First-principles data

Crystal & Case & Functional & Remark & Result \\
\hline
bare (110)-oriented tantalum surface & ordered monolayer of C6H6O (R-OH → RO* + ½ H2, R = phenyl), surface density 3.72 molecules per nm², 2 in each cell & BEEF-vdW on rev-vdW-DF2 geometries & this kind of calculation missed its lab check; such changes were mostly too negative; a ring has leant over, and binds through its carbons & change in work function on coating -1.76 eV \\
bare NiAl(110) & ordered monolayer of the thiol C12H23F3S (R-SH → RS* + ½ H2, R = 12,12,12-trifluorododecyl), 3.46 molecules per nm², 2 per cell & rev-vdW-DF2 & this kind of calculation missed its lab check; such changes were mostly too negative & change in work function on coating 0.34 eV \\
bare rutile SnO$_2$(110) & ordered monolayer of the carboxylic acid C7H6O2 (R-COOH → RCOO* + H*, R = phenyl, H* on a surface anion), surface density 3.11 molecules per nm², 2 in each cell & BEEF-vdW on rev-vdW-DF2 geometries & this kind of calculation missed its lab check; sensitive to the slab's thickness; such changes were mostly too negative & change in work function on coating (the step in the vacuum level, with no band bending) -2.15 eV \\
bare (111)-oriented nickel surface & ordered monolayer of the thiol C11H22S (R-SH → RS* + ½ H2, R = undec-10-enyl), surface density 3.85 molecules per nm², 1 in each cell & r²SCAN+rVV10 on rev-vdW-DF2 geometries & this kind of calculation missed its lab check; such changes were mostly too negative & change in work function on coating -1.02 eV \\
bare (111)-oriented platinum surface & ordered monolayer of the carboxylic acid C13H26O2 (R-COOH → RCOO* + ½ H2, R = dodecyl), surface density 5 molecules per nm², 1 in each cell & rev-vdW-DF2 & this kind of calculation missed its lab check; such changes were mostly too negative & change in work function on coating -2.20 eV \\
bare AlN(10$\bar{1}$0) surface & ordered monolayer of the thiol C12H10S (R-SH → RS* + H*, R = biphenyl-4-yl, H* on a surface anion), surface density 2.59 molecules per nm², 2 in each cell & BEEF-vdW on rev-vdW-DF2 geometries & this kind of calculation missed its lab check; such changes were mostly too negative & change in work function on coating (the step in the vacuum level, with no band bending) -0.41 eV \\
bare hexagonal La2O3(0001) & ordered monolayer of the carboxylic acid C11H5F17O2 (R-COOH → RCOO* + H*, R = 1H,1H,2H,2H-perfluorodecyl, H* on a surface anion), 3.74 molecules per nm², 2 per cell & BEEF-vdW on rev-vdW-DF2 geometries & this kind of calculation missed its lab check; such changes were mostly too negative; includes a rearrangement of the surface & change in work function on coating (the step in the vacuum level, with no band bending) 1.55 eV \\
4H-SiC (0001) bearing a single OH on each uppermost Si atom & ordered monolayer of the silanetriol C6H8O3Si (O-H* + R-Si(OH)3 → O-Si(OH)2R* + H2O, R = phenyl), surface density 3.49 molecules per nm², 2 in each cell & optB88-vdW on rev-vdW-DF2 geometries & this kind of calculation missed its lab check; on the hexagonally stacked one of this polytype's two terraces; such changes were mostly too negative; the silanes aren't cross-linked; the uncoated slab has two close forms, which differ in work function & change in work function on coating (the step in the vacuum level, with no band bending) -0.08 eV \\